{"compound": "gas-phase protolysis ScCp3 + N2H4 → Sc(NH2NH)Cp2 + CpH", "method": "ωB97M-V//ωB97X-D3(BJ)", "remark": "this method missed its lab check on activation energies", "relative enthalpy ΔH of the singlet TS in step 2 of 2 at 298 K (separated reactants as zero) [kJ mol⁻¹]": 4.8}
{"compound": "the gas-phase silylation Pt(CH3)2(cod) + SiHCl3 → Pt(SiCl3)(CH3)(cod) + CH4", "system": "cod: 1,5-cyclooctadiene", "method": "PBE0-D3(BJ)//ωB97X-D3(BJ)", "remark": "not checked against measurements", "relative enthalpy ΔH of the singlet TS in step 1 of 2 at 298 K (separated reactants as zero) [kJ mol⁻¹]": 48.6}
{"compound": "the gas-phase ligand exchange MoCp2Cl2 + AlCl3 → MoCpCl3 + AlCpCl2", "method": "r2SCAN-D4//ωB97X-D3(BJ)", "remark": "not checked against measurements; one step's saddle wasn't found in DFT", "TS enthalpy at 298 K vs. separated reactants (triplet path, step 1 of 2) [kJ mol⁻¹]": 25.1}
{"compound": "the gas-phase protolysis Mo(CH2CHCH2)4 + HI → Mo(CH2CHCH2)3I + CH3CHCH2", "method": "PBE0-D3(BJ)//ωB97X-D3(BJ)", "remark": "the same calculation in ωB97M-V missed its lab check on activation energies", "relative enthalpy ΔH of the singlet TS in step 2 of 2 at 298 K (separated reactants as zero) [kJ mol⁻¹]": 21.2}
{"compound": "vapor-phase conversion of HfF4 and SnCl4 into HfClF3 and SnCl3F by exchange of ligands", "method": "r2SCAN-D4//ωB97X-D3(BJ)", "remark": "not checked against measurements", "relative enthalpy ΔH of the singlet TS in step 1 of 2 at 298 K (separated reactants as zero) [kJ mol⁻¹]": -16.1}
{"compound": "reaction of W(NH2)3Cl3 with NH3 to form W(NH2)4Cl2 and HCl in the gas phase", "method": "CCSD(T)//ωB97X-D3(BJ) (ωB97X-V for some structures)", "remark": "the same calculation in ωB97M-V missed its lab check on activation energies; its basis overbinds saddles with such heavy atoms, so the barrier is probably too low", "relative enthalpy ΔH of the singlet TS in step 1 of 2 at 298 K (separated reactants as zero) [kJ mol⁻¹]": 20.2}
{"compound": "homogeneous gas-phase addition reaction Ta((CH3)3CN)(N(CH3)2)3 + BCl3 → Ta(BCl2NC(CH3)3)(N(CH3)2)3Cl", "method": "ωB97M-V//ωB97X-D3(BJ)", "remark": "not checked against measurements; a lower saddle may exist", "relative enthalpy ΔH of the singlet TS in step 2 of 2 at 298 K (separated reactants as zero) [kJ mol⁻¹]": -120.4}
{"compound": "vapor-phase conversion of RuF5 and SiH2I2 into RuF4I and SiH2FI by exchange of ligands", "method": "PW6B95-D3(BJ)//ωB97X-D3(BJ)", "remark": "not checked against measurements; DFT didn't confirm the whole path", "H(TS) − H(separated reactants) at 298 K, quartet path, step 3 of 3 [kJ mol⁻¹]": -74.9}
{"compound": "insertion reaction B(CH3)3 + GeH2 → CH3B(CH3)GeH2CH3 in the gas phase", "method": "r2SCAN-D4//ωB97X-D3(BJ)", "remark": "the same calculation in ωB97M-V missed its lab check on activation energies", "relative enthalpy ΔH of the singlet TS in step 2 of 2 at 298 K (separated reactants as zero) [kJ mol⁻¹]": -73.5}
{"compound": "gas-phase oxidative addition TaHCp2 + GeH4 → TaH2(GeH3)Cp2", "method": "PBE0-D3(BJ)//ωB97X-D3(BJ)", "remark": "the same calculation in ωB97M-V missed its lab check on activation energies; DFT didn't confirm the whole path; strong spin-orbit coupling is left out", "TS enthalpy at 298 K vs. separated reactants (triplet path, step 1 of 2) [kJ mol⁻¹]": 84.1}
{"compound": "the gas-phase oxygen transfer Cu(acac) + N2O → CuO(acac) + N2", "system": "acac: acetylacetonate", "method": "PBE0-D3(BJ)//ωB97X-D3(BJ)", "remark": "the same calculation in ωB97M-V missed its lab check on activation energies; a far lower saddle may exist", "TS enthalpy at 298 K vs. separated reactants (triplet path, step 1 of 2) [kJ mol⁻¹]": 101.3}
{"compound": "reaction of Ta(OH)3I2 with H2O to form Ta(OH)4I and HI in the gas phase", "method": "CCSD(T)//ωB97X-D3(BJ)", "remark": "the same calculation in ωB97M-V missed its lab check on activation energies; its basis overbinds saddles with such heavy atoms, so the barrier is probably too low", "relative enthalpy ΔH of the singlet TS in step 1 of 2 at 298 K (separated reactants as zero) [kJ mol⁻¹]": -18.9}